Simulation summary

With r²SCAN, we obtain for a neutral As antisite on the Nb site (AsNb) (site 3 of 3) in Ta2Nb4As3P3 [C2] (36-atom supercell, referenced to the pure elements) an energy of formation of 4.88 eV.